Crystal, Space group, System, experiment, Functional, Remark, Result
GaAs, No. 216, "B substituting for Ga at the (110) antiphase boundary, boundary with a lateral offset from the ideal structure, 0 charge state, energy at its bulk site set to zero", -, PBEsol on rescaled r2SCAN geometries (VASP), not checked against measurements; the reference site may not be converged, "site energy (0.9 Å from the fault's middle, beside 1 Ga and 3 As) -0.198 eV; site energy (3.0 Å from the fault's middle, beside 4 As) 0.088 eV"
an antiparallel bilayer of ZrSe2 sliding from AbC AcB to AbC BaC stacking, -, "at -2% biaxial strain, sites lettered from the bottom, anions in capitals", -, rev-vdW-DF2, not checked against measurements, lattice constant (fixed at the lone layer's with this strain) 3.693 Å; 2D elastic constant C11 of one layer 75.6 N/m; 2D elastic constant C12 of one layer 17.0 N/m
H-terminated Si0.5Ge0.5(100)-(2×1) (one H per dimer atom), -, "O atom (in O2; bonded to O, and to Ge of the surface) of reacted O3 (split into O (on Si) and O2 (on Ge and Si)), 0.82 nm⁻² coverage", -, PBEsol ΔSCF on r2SCAN+rVV10 geometries, "one random arrangement of the alloy; other products may be lower; less sure, as electrons probably drifted into a level that the hole pulls down", "core-level O 1s binding energy (from the vacuum level of the adsorbate-free surface, calibrated to one measured line) 536.77 eV"
monoclinic HfO2(001) on amorphous SiO2, -, Hf atom (bonded to 5 O at 2.05 to 2.23 Å and 1 Si at 2.75 Å; 2.0 Å from the defect's centre; 1.2 Å into the monoclinic HfO2 from the interface) at an O vacancy (charge -1; spin moment 1 μB; 0.5 Å into the monoclinic HfO2 from the interface) in a stack, -, PBEsol ΔSCF on HSE06 geometries, atoms' shifts narrowly missed their lab check; one small model of the interface; the mean of any spin-split line; the frozen core made Hf's shifts 21% too large in test molecules, core-level Hf 4f binding-energy shift (relative to the same atom without the defect) -1.67 eV
the aqueous cleavage of the Si-O bond of Si(OSiH3)2F-OSiH3 (a cluster model of SiO2) by water (helped by ethylenediamine), -, "3 further explicit waters, etchant at 1 mol/L, associative path", -, r2SCAN-D4/SMD//B3LYP-D4, this method missed its lab check, "Gibbs energy of the reactant complex relative to the separated reactants (25 °C) 34.2 kJ/mol; Gibbs energy of the first transition state relative to the separated reactants (Si-O forms and H transfer, 25 °C) 41.3 kJ/mol; Gibbs energy of the first intermediate relative to the separated reactants (adduct, 25 °C) -11.0 kJ/mol; Gibbs energy of the second intermediate relative to the separated reactants (adduct, 25 °C) 6.4 kJ/mol; Gibbs energy of the third transition state relative to the separated reactants (Si-O breaks, 25 °C) 24.0 kJ/mol; Gibbs energy of the product complex relative to the separated reactants (25 °C) -2.1 kJ/mol"
"SiCl4 on GaN(0001), top Ga atoms three-quarters NH2-terminated and one-quarter NH3-terminated", -, "coverage 0.95 per nm², reacted: split into SiNH2Cl3 (with NH2 from the surface, unbound) and Cl (on Ga), 1 Si-Cl bond opened", -, ωB97M-V//r2SCAN+rVV10, not checked against measurements; the slab has an unscreened polarization field; other products may be lower, reactive adsorption energy from the gas (negative if exothermic) -1.65 eV
bare tungsten(110), -, "inhibitor layer of trimethylamine (bound by NMe3 → C3H8N* + ½ H2), supercell area of 1.48 nm²", -, rev-vdW-DF2//r2SCAN+rVV10, r2SCAN+rVV10 missed its lab check on layers' densities and losses; its electronic state is in doubt, saturation coverage (until sites run out or further molecules gain over 1.2 eV less than the first) 3.4 molecules per nm²
gas-phase dissociation In(O)Me → InMe + O, -, -, -, CCSD(T)//ωB97X-D3(BJ), not checked against measurements, bond dissociation energy at 0 K 3.45 eV
removal of one neutral C2H4 fragment from the free W(C2H4)(CO)5⁻ ion to leave W(CO)5⁻, -, -, -, ωB97M-V//ωB97X-D3(BJ), not checked against measurements; the ion is at best metastable, dissociation energy at 0 K -0.30 eV
4H-SiC, -, "N dopant on a C site next to an O dopant on a C site, minimum-energy configuration at every charge state", -, r2SCAN meta-GGA, the pair may not be bound; its two charges lie on unlike sites or axes; not checked against measurements, transition level above valence band (+2/+1) 1.34 eV; pressure coefficient of the transition level's height above the valence band (+2/+1) 11 meV/GPa; pressure coefficient of the transition level's depth below the conduction band (+2/+1) -9 meV/GPa
gas-phase silyl group transfer between Ni(CH2CHCH2)2 and SiH4 producing Ni(CH2CHCH2)(SiH3) and CH3CHCH2, -, -, -, ωB97X-D3(BJ), -, reaction entropy at 298 K and 1 bar 66.1 J/(mol K); zero-point contribution to the reaction enthalpy 5.2 kJ/mol
gas-phase electron-impact dissociative ionization e + GeClBr2 → GeClBr⁺ + Br + 2e, -, -, -, CCSD(T)//ωB97X-D3(BJ), not checked against measurements, thermochemical threshold energy at 0 K 11.26 eV
a vacancy of O at the 180° domain wall on (010) in polar orthorhombic (Pca21) Hf0.5Zr0.5O2, -, "with the tetragonal pattern kept and the polar layers in register, cations ordered in planes that alternate along c, charge 0, defect at (0.25, 0.25, 0.25) of the non-polar parent's cell, 4-fold O site, one defect per 53 Å² of wall, wall moving with oxygen staying in its cation tetrahedron", -, HSE06 on r2SCAN+rVV10 geometries, not checked against measurements, barrier for the wall to step through the defect (easier direction) 0.099 eV; barrier for the wall to step through the defect (harder direction) 0.197 eV; highest overall climb for the wall to pass the defect (easier direction) 0.213 eV; highest overall climb for the wall to pass the defect (harder direction) 0.235 eV; barrier for the same area of wall without the defect 0.145 eV
"amorphous HfO2 bearing 6.7 OH per nm², with adsorbed NF3", -, "undissociated, 0.84 molecules/nm²", -, r2SCAN+rVV10, "one small patch, and a learned potential made the glass", net Bader charge on the adsorbate -0.03 e; vacuum level shift on adsorption -0.06 eV
gas-phase HCl activation by RhCl3 through oxidative addition to yield RhHCl4, -, -, -, transition-state theory with Eckart tunneling on CCSD(T)//ωB97X-D3(BJ), "the same calculation in ωB97M-V missed its lab check on rates; a ground state's spin is unsure; needs a change of spin, so may be far slower; may be far slower at low pressure; a path in another spin may be far faster; its basis overbinds saddles with such heavy atoms, so the barrier is probably too low", "log10 of the rate constant in cm³ molecule⁻¹ s⁻¹ (100 °C, triplet path, high-pressure limit) -26.5; log10 of the rate constant in cm³ molecule⁻¹ s⁻¹ (200 °C, triplet path, high-pressure limit) -23.5; log10 of the rate constant in cm³ molecule⁻¹ s⁻¹ (300 °C, triplet path, high-pressure limit) -21.5; log10 of the rate constant in cm³ molecule⁻¹ s⁻¹ (400 °C, triplet path, high-pressure limit) -20.0"
amorphous SiO2 with 4.1 OH per nm², -, "reaction O-H* + RuO4 → O-RuO3(OH)* at a full inhibitor layer of (dimethylamino)trimethylsilane (bound by SiMe3(NMe2) + H* → SiC3H9* + C2H7N; 2.8 per nm²), less one molecule per cell,, 1.45 nm² cell", -, r2SCAN+rVV10, not checked against measurements; one patch of a glass that a learned potential made; the slab has a lower form, "transition-state energy (relative to the separated reactants) 0.98 eV; activation barrier (from the adsorbed state) 1.47 eV; shift of the transition-state energy by the inhibitor (inhibited less uninhibited surface, each at its best site) 0.34 eV; reaction energy (from the separated reactants to the adsorbed products) 0.64 eV"
amorphous In-Ga-Zn oxide (In:Ga:Zn = 4:2:3), -, "O atom (neighbours Ga at 1.89 Å (which has 4 O), In at 2.08 Å (5 O), In at 2.21 Å (6 O); H at 1.86 Å; 1.86 Å from the defect) at interstitial H (charge 0; as H on metal; nearest metals In at 2.0 Å, In at 2.2 Å, Ga at 2.3 Å, In at 2.5 Å and In at 3.3 Å)", -, LAK on r2SCAN geometries, a learned potential made the glass; this form is never the stable one in HSE06, net s spin on the atom (in its PAW sphere) 0.009 electrons; net p spin on the atom (in its PAW sphere) 0.193 electrons
reaction WClBr2(g) + e⁻ → WClBr⁻(g) + Br(g), -, -, -, PBE0-D3(BJ)//ωB97X-D3(BJ), not checked against measurements; a ground state's spin is unsure, thermochemical threshold energy at 0 K 1.88 eV
cassiterite (SnO2), -, "Mo dopant on a Sn site, charge state +2", -, HSE06 (partly with r2SCAN force constants) + T-matrix, not checked against measurements; the defect's scattering is probably a little low; a weak resonance can come from the cell's size; the change in the bonds probably reaches beyond the atoms calculated, resonant phonon-scattering frequency 1.7 THz
Mo, No. 229, "(750) facet, non-reconstructed, misoriented from the (110) plane", "Mo (bcc, Im-3m): mean surface energy = 2.2 J/m²", RPBE on rescaled PBEsol geometries, not checked against measurements, surface energy 2.83 J/m2
"initially bare β-Si3N4(10-10), after adsorbing 6.8 HCl per nm²", -, "removal of one surface atom as NH3(g), 1.32 nm² cell", -, rev-vdW-DF2//r2SCAN+rVV10, "not checked against measurements; a rebuilt layer, which a real surface needn't reach; an upper bound", "removal energy (at the easiest site found, with any ligands taken from the surface) 5.25 eV"
NiAl, Pm-3m, "Na migration by the vacancy mechanism, on Al's site, paired with a vacancy of Al", -, r2SCAN meta-GGA, not checked against measurements, solute-vacancy binding energy (positive if they attract) 0.25 eV
pristine RuAl (110) facet, -, "C atom (bonded to H, 2 C and Mg; one of 4 alike) of intact adsorbed MgCp2, 1.00 nm⁻² coverage", -, r2SCAN+rVV10, "partly dissociated, with a bond stretched by over 18%; at best metastable, as a reacted form is lower", bond length C-H 1.08 Å; shortest bond length C-C 1.39 Å; longest bond length C-C 1.43 Å; bond length C-Mg 2.40 Å; height above the adsorbate-free surface's top heavy atom 3.9 Å
amorphous In-Ga oxide (In:Ga = 1:5), -, "Ga atom (bonded to 4 O and 1 H; to 5 O without the defect; 2.03 Å from the defect) at an O vacancy holding two H (charge +2; as one H on metal and a hydroxyl; the missing O was bonded to 1 In and 3 Ga; nearest metals Ga at 1.9 Å, Ga at 2.2 Å, Ga at 2.3 Å, In at 2.5 Å and Ga at 3.6 Å)", -, HSE06 on r2SCAN geometries, such values missed their lab check; a learned potential made the glass, quadrupole coupling C_Q of ⁷¹Ga 19.3 MHz
one extra H2O molecule (intact or dissociated into two OH groups) in amorphous In-Ga-Zn-O (In:Ga:Zn = 5:1:6), -, "at a site beside a void where it rests at charge 0 as two hydroxyls, with O bonded to In at 2.18 Å, In at 2.29 Å, In at 2.34 Å, and O bonded to Zn at 1.98 Å, In at 2.18 Å", -, r2SCAN meta-GGA, "a learned potential made the glass; not checked against measurements, and a related check on crystals missed; one site in one model; includes a lasting rearrangement of the glass", energy as two hydroxyls less that as the whole molecule -0.32 eV
an O vacancy near the interface of amorphous SiO2 on amorphous InGaZnO4 (model 2), -, "5.3 Å into the amorphous SiO2 from interface 2, total charge +1, reaction: among the atoms of Si-H-Si, a step that breaks O-Si and Si-H and forms Si-Si and O-H", -, r2SCAN + harmonic transition-state theory, "one path at one site in one model; a more direct path may be much lower; an end point may not be fully relaxed; may include a change elsewhere in the stack; more than one step, with one saddle converged; the products have a lower arrangement; only H's modes are counted; no tunnelling; not checked against measurements", "kinetic isotope effect on the reverse rate, hydrogen over deuterium (at 125 °C) 3.7; kinetic isotope effect on the reverse rate, hydrogen over deuterium (at 400 °C) 2.4"
an extra H atom in amorphous TiSi, -, "in one cell, at the most stable site, with nearby atoms Ti 1.84, Ti 1.90, Ti 1.94, Ti 1.96 Å away, without zero-point energy", -, r2SCAN meta-GGA, not checked against measurements; a learned potential made the glass, "solution energy at the most stable site (per atom, from H2 gas) -0.53 eV"
"MoTe2 (2H polytype, P63/mmc) containing 4.1×10²⁰ Nb atoms per cm³ on 3.12% of its Mo lattice sites", -, "layered bulk, periodic dopants (q = 0), undoped r2SCAN+rVV10 cell, w/o SOC", -, TASK on r2SCAN+rVV10 geometries, not checked against measurements, Fermi level below the valence band edge (undoped host with as many holes in rigid bands) 0.113 eV; density of states at the Fermi level (undoped host with as many holes in rigid bands) 6.8e+21 per eV per cm³
Ge, No. 227, "ordered alloy with Ti substituting for 1 of 16 Ge atoms, charge-neutral Ge15Ti cell with F-43m symmetry, under [111] uniaxial tensile stress, remaining stresses zero", -, r2SCAN meta-GGA, -, true tensile stress (at 1% tensile strain) 1.16 GPa; true tensile stress (at 2.5% tensile strain) 2.80 GPa; true tensile stress (at 5% tensile strain) 5.48 GPa; true tensile stress (at 7.5% tensile strain) 7.83 GPa; true tensile stress (at 10% tensile strain) 9.83 GPa; true tensile stress (at 12.5% tensile strain) 11.3 GPa
"tetragonal P42/nmc phase of Hf0.5Zr0.5O2 with Al (6.25% of cation sites) and Ga (6.25% of cation sites), charge-balanced by vacancies on 3.12% of the O sublattice", -, "unstressed, disorder represented by a single Hf14Zr14Al2Ga2O62 quasirandom cell", -, r2SCAN+rVV10, "the tetragonal cell is distorted, and is tetragonal only on average", mean Born effective charge of Al 3.17 e; mean Born effective charge of Hf 5.16 e; mean Born effective charge of Zr 5.26 e; mean Born effective charge of Ga 3.12 e; mean Born effective charge of O -2.56 e
"SiClF* on TiSi2(131) (C54 phase, Si/Ti termination, cell with a < b < c)", -, -, -, optB88-vdW//rev-vdW-DF2, "the same calculation in rev-vdW-DF2 missed its lab check; some starts fell apart, so it may be short-lived", "formation energy (against HF(g), SiH4(g), HCl(g) and H2(g)) -3.56 eV"
bare Ru(0001) versus amorphous Al2O3 with 7.2 F per nm², -, "initial uptake of RuO4 with no inhibitor, under 10 Pa of precursor", -, transition-state theory on r2SCAN+rVV10 (no better than guessing on published processes), "this method missed its lab check on sticking probabilities; first steps on ideal surfaces, not a film's selectivity; one patch of a glass that a learned potential made; the limits are for a further step that takes 1 s or no time; the slab has a lower form; this approach missed its lab check on selectivity; uptake on Ru(0001) may be too high", lower limit of log10 of the uptake rate on Ru(0001) over that on fluorinated Al2O3 (150 °C) 5.9; lower limit of log10 of the uptake rate on Ru(0001) over that on fluorinated Al2O3 (250 °C) 5.6; lower limit of log10 of the uptake rate on Ru(0001) over that on fluorinated Al2O3 (350 °C) 5.3; upper limit of log10 of the uptake rate on Ru(0001) over that on fluorinated Al2O3 (150 °C) 15.3; upper limit of log10 of the uptake rate on Ru(0001) over that on fluorinated Al2O3 (250 °C) 15.7; upper limit of log10 of the uptake rate on Ru(0001) over that on fluorinated Al2O3 (350 °C) 15.8